Computed values

Y6AuAg5 (No. 10), Au-site Hg, substituted fraction x = 1/4 / SevenNet-0 (machine-learned potential) / substitution energy E_sub 0.7 eV